Calculated properties

At the B3LYP level, zinc-blende cadmium telluride (F4̄3m, #216) shows a calculated direct band gap of 1.660 eV. As measured, it has a band gap of 1.45 eV (298 K).